Simulation summary

[HSE06 hybrid DFT] BaAgTeF (space group No. 129): calculated smallest direct gap = 2.44 eV